PET-OMAD-S (machine-learned potential) gives WCs$_{2}$Br$_{6}$ (111) (Fm-3m, #225) (6.1 Å film) a surface energy of 0.1 J/m2.

PBEsol gives a Zr dopant on a Hf site in InHfMg$_{2}$ (P4/mmm) (1 in 8) a density of states within about 0.4 eV of the Fermi level of 0.453 states/eV per atom.

rev-vdW-DF2 gives an Al dopant on a Mg site (14-fold site) in Sn$_{2}$Mg$_{6}$Ba (P4/mmm) (1 in 24) a density of states within about 0.4 eV of the Fermi level of 0.321 states/eV per atom.

LDA predicts that an Ir dopant on a Si site in CaF2-type cobalt disilicide (1 in 32) has a density of states within about 0.4 eV of the Fermi level of 0.358 states/eV per atom.

PBEsol gives a neutral Pt vacancy in Fe5CoPt2 (I4/mmm) (32-atom cell) a mean outward shift of the defect site's first shell of neighbours of -0.064 Å and a largest shift of a host atom of 0.080 Å.

HSE12s predicts that the Hf$_{4}$MgN$_{5}$(110) surface (I4/m) (10.0 Å film) has a theoretical band gap of 0.0 eV.

mBEEF predicts that the neutral Ti vacancy (site 1 of 3) in Al$_{2}$CrTi$_{3}$C$_{2}$ (P3m1) (32-atom cell, from the pure elements) (remark: doubtful: it includes the strain energy of another functional's geometry) has a formation energy of 4.0 eV.

r2SCAN predicts that Ga$_{4}$YLaCa$_{2}$Si$_{4}$ (C2/m) has a lattice constant a of 19.18 Å, a lattice constant b of 4.088 Å, a lattice constant c of 7.079 Å, a density of 4.498 g/cm³, a mean distance to the nearest neighbour of 2.619 Å and a β of the conventional cell of 111.6 °.

HISS predicts that the Ga$_{4}$SiO$_{8}$(001) surface (C2/m) (22.6 Å film) has a theoretical band gap of 3.9 eV.

PBEsol gives the Y$_{2}$CS(11$\bar{2}$0) surface (P6$_{3}$/mmc) (7.3 Å film) an electron affinity of 2.4 eV.

PBEsol gives the neutral Mg vacancy (site 1 of 2) in SnPb$_{2}$Mg$_{2}$S$_{5}$ (R3m) (30-atom cell, from the pure elements) a formation energy of 3.1 eV.

r²SCAN+SOC gives the neutral Al vacancy (next to 7 Al, 3 Rh and 1 Ti) in Al$_{8}$Rh$_{2}$Ti (Immm) (33-atom cell, from the pure elements) (remark: doubtful: it includes the strain energy of another functional's geometry) a formation energy of 2.3 eV.

r2SCAN gives Cd substituting for In in Pd3Cu2In (C2/m) (1 in 6) a density of states within about 0.4 eV of the Fermi level of 0.276 states/eV per atom.

WC gives Fe3Ir (Pmmn) a magnetic moment of 0.0 μB/atom.

TPSS gives orthorhombic TaWMo$_{4}$RuIr (#25) (remark: doubtful: it includes the strain energy of another functional's geometry) a formation energy of -0.1 eV/atom.

r2SCAN predicts that the AuRh$_{2}$Zr$_{2}$(100) surface (P4/mbm) (3.7 Å film) has a surface energy of 1.9 J/m2.

PBEsol gives a Ti dopant on a Zr site (site 2 of 3) in Zr$_{2}$S$_{3}$ (P$\bar{3}$1c) (1 in 16) a density of states within about 0.4 eV of the Fermi level of 0.440 states/eV per atom.

LDA gives the (110) surface of Cr3C2 (Cmcm) (10.7 Å film) (remark: doubtful: it includes the strain energy of another functional's geometry) a surface energy of 3.7 J/m2.

HSE06 predicts that the Ni$_{2}$CoVSi$_{5}$(010) surface (Imm2) (3.8 Å film) has a theoretical band gap of 0.3 eV.

r2SCAN predicts that the (110) surface of Zr2Co3Si4 (Cmce) (7.2 Å film) has a density of states within about 0.2 eV of the Fermi level of 0.699 states/eV per atom.

PBEsol predicts that Te substituting for Se in Co3Sn2Se2 (R-3m) (1 in 8) has a density of states within about 0.4 eV of the Fermi level of 0.672 states/eV per atom and a spin polarisation near the Fermi level of 5.64 %.

PBEsol predicts that a (10-11) film of Ti3In2 (about 8 Å thick ({411} on the underlying cubic axes)) has a density of states within about 0.2 eV of the Fermi level of 1.290 states/eV per atom, a spin polarisation near the Fermi level of -14.23 % and a largest spin moment on one atom of 0.794 μB.

HSE06+D3(BJ) gives a Sn dopant on a Ga site (site 4 of 6) in Ga$_{6}$Te$_{3}$SeS$_{2}$ (Cm) (1 in 18) a theoretical widest gap near the Fermi level of 1.171 eV and a theoretical gap between filled and empty levels of 0.000 eV.

PBEsol predicts that the (110) surface of RhCoNiAl3 (P4mm) (6.2 Å film) has a density of states within about 0.2 eV of the Fermi level of 0.491 states/eV per atom, a spin polarisation near the Fermi level of -4.55 % and a largest spin moment on one atom of 0.114 μB.

sX-LDA predicts that the TlO$_{4}$Br(001) surface (Pnma) (11.4 Å film) has an ionization potential of 8.4 eV.

r2SCAN gives the SnGe$_{2}$(110) surface (Imma) (4.0 Å film, hydrogen-capped) an ionization potential of 5.8 eV.

r²SCAN+rVV10 predicts that neutral antisite Mg on the Sn sublattice in Sn$_{3}$Mg$_{6}$Sr$_{2}$ (P31m) (33-atom cell) has a density of states within about 0.4 eV of the Fermi level of 0.341 states/eV per atom.

r2SCAN predicts that a Ta dopant on a Zr site in ZrNa$_{2}$TeO$_{6}$ (R$\bar{3}$) (1 in 4) has a lattice constant a of 5.519 Å, a lattice constant c of 13.62 Å, a mean distance from the doped site to its 6 nearest neighbours of 1.998 Å and a change in volume per atom of 0.014 %.

PBEsol predicts that Ca2Ag3AuGe2S4Se4 (P2) (remark: doubtful: it relaxed to a cell whose proportions differ from the given one's by over 8%) has an electron effective mass of 0.49 m_e.

SevenNet-l3i5 (machine-learned potential) gives a Mo dopant on a Ta site in TaSi$_{2}$ (tantalum disilicide) (P3$_{2}$12) (1 in 9) a substitution energy of 0.0 eV.

r²SCAN+rVV10 gives neutral antisite Cr on the Ir sublattice (site 1 of 2) in Ir$_{6}$CrTi (P$\bar{6}$m2) (24-atom cell, from the pure elements) (remark: doubtful: it includes the strain energy of another functional's geometry) a formation energy of 0.3 eV.

r²SCAN+rVV10 gives a neutral Au vacancy in Fr4AuBr3 (Cmmm) (32-atom cell) a net spin moment of the cell of 1 μB and a largest spin moment on one atom of 0.023 μB.